Computed values

Q: What does r²SCAN+rVV10 give for the Cr1 Mg1 O4(110) surface [C2/m] (no spin)?
A: The ionization energy is 7.21 eV.

Task: estimate the r²SCAN+U+rVV10 result for the Cu2 Ni1 O4(010) surface [C2/c].
Answer: ionization energy 7.16 eV

Q: What does r²SCAN give for the Al3 O7 P1(100) surface [P2₁/c]?
A: The ionization energy is 6.81 eV.

Task: estimate the r²SCAN+rVV10 result for the (131) surface of Li3InGa2O6 [C2/m].
Answer: ionization energy 5.90 eV